First-principles data

| Formula | System | Functional | Remark | Fermi-level-independent charge state within the band gap of Ge [e] |
|---|---|---|---|---|
| missing oxygen atom with 2 added hydrogen atoms near the Ge(001)/GeO2 interface | at a depth of 0.4 Å in amorphous GeO2 from interface 1 | HSE06 hybrid DFT | one site in one model; shallow levels aren't counted | 0.00 |